DFT results

Calculations on TbPdSb₂ in P4/nmm with r2SCAN yield a width of the photon-energy range with hyperbolic dispersion of 0.00 eV.